DFT results

We ran r2SCAN on Mo16AgAu (C2/m) (+0.8% uniaxial strain along [100]) and found that its average volume per atom is 15.9 Å³ per atom.